{"compound": "AlH(CH3)2 adsorbed on aluminum-terminated Al3Ti(110) after deposition of 17.1 at./nm² of aluminum", "system": "1.4 nm² cell", "method": "rev-vdW-DF2", "shortest bond from adsorbate Al to surface Al [Å]": 2.69, "shortest bond from adsorbate H to surface Al [Å]": 1.74, "Al-C bond length within the adsorbate [Å]": 1.97, "Al-H bond length within the adsorbate [Å]": 1.75}